GaZrF5 (space group P21/c) was studied in r2SCAN, where its Ga 4s electron count per atom (filled states) equals 1.8, its occupied Ga 4s band center relative to the valence band maximum equals -1.80 eV, its Ga 4p electron count per atom (filled states) equals 0.5, its occupied Ga 4p band center relative to the valence band maximum equals -3.78 eV, its Zr 4d electron count per atom (filled states) equals 1.4 and its occupied Zr 4d band center relative to the valence band maximum equals -5.89 eV.
(ClF2)(AsF6) (space group C2/c) was studied in r2SCAN+rVV10, where its As 4s electron count per atom (filled states) equals 0.6, its occupied As 4s band center relative to the valence band maximum equals -8.74 eV, its As 4p electron count per atom (filled states) equals 0.9, its occupied As 4p band center relative to the valence band maximum equals -4.80 eV, its Cl 3p electron count per atom (filled states) equals 3.4 and its occupied Cl 3p band center relative to the valence band maximum equals -4.48 eV.
C20H20S4Sn (space group I-4) was studied in r2SCAN+rVV10, where its H 1s electron count per atom (filled states) equals 0.7, its occupied H 1s band center relative to the valence band maximum equals -5.46 eV, its S 3p electron count per atom (filled states) equals 3.9 and its occupied S 3p band center relative to the valence band maximum equals -3.27 eV.
Within r2SCAN+U, MgMn5Ti(PO4)6 (space group P1) is found to have a Mn 3d electron count per atom (filled states) of 5.1, an occupied Mn 3d band center relative to the valence band maximum of -3.06 eV, a Ti 3d electron count per atom (filled states) of 1.9, an occupied Ti 3d band center relative to the valence band maximum of -4.98 eV, a P 3p electron count per atom (filled states) of 1.0 and an occupied P 3p band center relative to the valence band maximum of -6.18 eV.
Within r2SCAN, RuAsP (space group #31) is found to have a Ru 4d electron count per atom (filled states) of 7.3, an occupied Ru 4d band center relative to the valence band maximum of -2.58 eV, an As 4s electron count per atom (filled states) of 1.6, an occupied As 4s band center relative to the valence band maximum of -10.93 eV, an As 4p electron count per atom (filled states) of 3.3 and an occupied As 4p band center relative to the valence band maximum of -3.53 eV.
Within r2SCAN, AcRh2Si (space group #63) is found to have a Si 3p electron count per atom (filled states) of 2.6 and a normalized first moment of the occupied Si 3p projected density of states about E_F of -3.77 eV.
Within r2SCAN, La2ScIr3Ge4 (space group #115) is found to have a La 5d electron count per atom (filled states) of 2.1, a normalized first moment of the occupied La 5d projected density of states about E_F of -2.62 eV, a La 4f electron count per atom (filled states) of 0.2, a normalized first moment of the occupied La 4f projected density of states about E_F of -1.71 eV, a Sc 3d electron count per atom (filled states) of 1.8 and a normalized first moment of the occupied Sc 3d projected density of states about E_F of -1.91 eV.
Within r2SCAN, TiPd5In2 (space group I4/mmm) is found to have an In 5p electron count per atom (filled states) of 2.2 and a normalized first moment of the occupied In 5p projected density of states about E_F of -4.09 eV.
Within r2SCAN, YWMnSi2 (space group #119) is found to have an Y 4d electron count per atom (filled states) of 2.2, a normalized first moment of the occupied Y 4d projected density of states about E_F of -2.88 eV, a W 5d electron count per atom (filled states) of 5.3, a normalized first moment of the occupied W 5d projected density of states about E_F of -2.45 eV, a Mn 3d electron count per atom (filled states) of 5.7 and a normalized first moment of the occupied Mn 3d projected density of states about E_F of -2.53 eV.
Within r2SCAN, La3Ni2Au4 (space group C2/m) is found to have an Au 5d electron count per atom (filled states) of 9.6 and a normalized first moment of the occupied Au 5d projected density of states about E_F of -4.95 eV.
Ag3TcBr6Cl2 (space group #12) was studied in r2SCAN+rVV10, where its Cl 3p electron count per atom (filled states) equals 5.5 and its normalized first moment of the occupied Cl 3p projected density of states about E_F equals -3.01 eV.
C6H10N2O2 (space group #2) was studied in r2SCAN+rVV10, where its C 2p electron count per atom (filled states) equals 2.6, its occupied C 2p band center relative to the valence band maximum equals -5.03 eV, its H 1s electron count per atom (filled states) equals 0.6, its occupied H 1s band center relative to the valence band maximum equals -5.36 eV, its O 2p electron count per atom (filled states) equals 4.7 and its occupied O 2p band center relative to the valence band maximum equals -2.89 eV.
Within r2SCAN, Sc2Sn5 (space group #59) is found to have a Sc 3d electron count per atom (filled states) of 2.0, a normalized first moment of the occupied Sc 3d projected density of states about E_F of -1.67 eV, a Sn 5s electron count per atom (filled states) of 1.5, a normalized first moment of the occupied Sn 5s projected density of states about E_F of -7.26 eV, a Sn 5p electron count per atom (filled states) of 2.7 and a normalized first moment of the occupied Sn 5p projected density of states about E_F of -3.05 eV.
InAl2SnSe6 (space group #15) was studied in r2SCAN+rVV10, where its In 5s electron count per atom (filled states) equals 1.0, its normalized first moment of the occupied In 5s projected density of states about E_F equals -6.68 eV, its In 5p electron count per atom (filled states) equals 1.6, its Al 3p electron count per atom (filled states) equals 1.7, its Sn 5s electron count per atom (filled states) equals 1.6 and its normalized first moment of the occupied Sn 5s projected density of states about E_F equals -6.68 eV.
La2NiSiN (space group #11) was studied in r2SCAN, where its La 5d electron count per atom (filled states) equals 1.8, its normalized first moment of the occupied La 5d projected density of states about E_F equals -2.21 eV, its La 4f electron count per atom (filled states) equals 0.2, its normalized first moment of the occupied La 4f projected density of states about E_F equals -1.77 eV, its Ni 3d electron count per atom (filled states) equals 8.7 and its normalized first moment of the occupied Ni 3d projected density of states about E_F equals -1.97 eV.
Co7Ni3 (space group #38) was studied in r2SCAN, where its Co 3d electron count per atom (filled states) equals 7.7, its normalized first moment of the occupied Co 3d projected density of states about E_F equals -2.99 eV, its Ni 3d electron count per atom (filled states) equals 8.8 and its normalized first moment of the occupied Ni 3d projected density of states about E_F equals -2.41 eV.
Within r2SCAN+U, YCrTiO5 (space group #55) is found to have an Y 4d electron count per atom (filled states) of 1.1, an occupied Y 4d band center relative to the valence band maximum of -3.74 eV, a Cr 3d electron count per atom (filled states) of 4.1, an occupied Cr 3d band center relative to the valence band maximum of -2.10 eV, a Ti 3d electron count per atom (filled states) of 1.9 and an occupied Ti 3d band center relative to the valence band maximum of -4.16 eV.
Within r2SCAN+rVV10, C5H6OS2 (space group #14) is found to have a C 2p electron count per atom (filled states) of 2.8, an occupied C 2p band center relative to the valence band maximum of -5.22 eV, a H 1s electron count per atom (filled states) of 0.7, an occupied H 1s band center relative to the valence band maximum of -5.25 eV, an O 2p electron count per atom (filled states) of 4.6 and an occupied O 2p band center relative to the valence band maximum of -4.05 eV.
C14H16N2O5S (space group #2) was studied in r2SCAN+rVV10, where its C 2p electron count per atom (filled states) equals 2.6, its occupied C 2p band center relative to the valence band maximum equals -5.44 eV, its H 1s electron count per atom (filled states) equals 0.6, its occupied H 1s band center relative to the valence band maximum equals -5.86 eV, its O 2p electron count per atom (filled states) equals 4.4 and its occupied O 2p band center relative to the valence band maximum equals -4.74 eV.
Within r2SCAN+rVV10, Rb2ScGaI6 (space group #148) is found to have an I 5p electron count per atom (filled states) of 5.4 and an occupied I 5p band center relative to the valence band maximum of -1.81 eV.
TiSn2V3(PO4)6 (space group #1) was studied in r2SCAN+U, where its V 3d electron count per atom (filled states) equals 3.0, its occupied V 3d band center relative to the valence band maximum equals -2.91 eV, its P 3p electron count per atom (filled states) equals 1.0, its occupied P 3p band center relative to the valence band maximum equals -6.68 eV, its O 2p electron count per atom (filled states) equals 5.0 and its occupied O 2p band center relative to the valence band maximum equals -4.46 eV.
Within r2SCAN+rVV10, KCuP2Se5 (space group P21/c) is found to have a K 3p electron count per atom (filled states) of 6.0, an occupied K 3p band center relative to the valence band maximum of -13.67 eV, a Cu 3d electron count per atom (filled states) of 9.8, an occupied Cu 3d band center relative to the valence band maximum of -1.51 eV, a P 3p electron count per atom (filled states) of 3.0 and a Se 4p electron count per atom (filled states) of 4.5.
Within r2SCAN, Tb5Ni2In4 (space group #55) is found to have a Tb 5d electron count per atom (filled states) of 2.2, a normalized first moment of the occupied Tb 5d projected density of states about E_F of -2.05 eV, a Ni 3d electron count per atom (filled states) of 8.9, a normalized first moment of the occupied Ni 3d projected density of states about E_F of -1.93 eV, an In 5s electron count per atom (filled states) of 1.1 and a normalized first moment of the occupied In 5s projected density of states about E_F of -5.85 eV.
C14H13N3OS (space group P-1) was studied in r2SCAN+rVV10, where its N 2p electron count per atom (filled states) equals 3.6, its occupied N 2p band center relative to the valence band maximum equals -5.28 eV, its S 3p electron count per atom (filled states) equals 4.4 and its occupied S 3p band center relative to the valence band maximum equals -1.20 eV.
Ag2HgGeO4 (space group #42) was studied in r2SCAN, where its Ag 4d electron count per atom (filled states) equals 9.9, its normalized first moment of the occupied Ag 4d projected density of states about E_F equals -1.80 eV, its Hg 5d electron count per atom (filled states) equals 9.8, its normalized first moment of the occupied Hg 5d projected density of states about E_F equals -5.85 eV, its Ge 4s electron count per atom (filled states) equals 0.5 and its normalized first moment of the occupied Ge 4s projected density of states about E_F equals -7.75 eV.
Within r2SCAN, V2Ru3In (space group #123) is found to have an In 5p electron count per atom (filled states) of 2.2 and a normalized first moment of the occupied In 5p projected density of states about E_F of -4.15 eV.
Within r2SCAN+rVV10, Sr3GeS4 (space group #31) is found to have a Ge 4s electron count per atom (filled states) of 1.8, an occupied Ge 4s band center relative to the valence band maximum of -6.31 eV, a Ge 4p electron count per atom (filled states) of 2.0, a S 3p electron count per atom (filled states) of 5.2 and an occupied S 3p band center relative to the valence band maximum of -2.05 eV.
Within r2SCAN, Sc6Ag2CO (space group #225) is found to have an O 2p electron count per atom (filled states) of 5.0 and a normalized first moment of the occupied O 2p projected density of states about E_F of -6.65 eV.
ScHf2Ru4Al (space group #166) was studied in r2SCAN, where its Sc 3d electron count per atom (filled states) equals 1.8, its normalized first moment of the occupied Sc 3d projected density of states about E_F equals -2.11 eV, its Hf 5d electron count per atom (filled states) equals 2.9, its normalized first moment of the occupied Hf 5d projected density of states about E_F equals -2.56 eV, its Ru 4d electron count per atom (filled states) equals 7.5 and its normalized first moment of the occupied Ru 4d projected density of states about E_F equals -2.11 eV.
MnSeO4·H2O (space group C2/c) was studied in r2SCAN+U, where its O 2p electron count per atom (filled states) equals 5.0 and its occupied O 2p band center relative to the valence band maximum equals -4.09 eV.
Within r2SCAN+rVV10, CsPuSnTe3 (space group #11) is found to have a Cs 5p electron count per atom (filled states) of 6.0, an occupied Cs 5p band center relative to the valence band maximum of -8.99 eV, a Pu 6d electron count per atom (filled states) of 2.1, a Pu 5f electron count per atom (filled states) of 5.3, an occupied Pu 5f band center relative to the valence band maximum of -0.78 eV and a Sn 5s electron count per atom (filled states) of 1.7.
ErMoO4Cl (space group C2/m) was studied in r2SCAN, where its Cl 3p electron count per atom (filled states) equals 5.5 and its occupied Cl 3p band center relative to the valence band maximum equals -1.10 eV.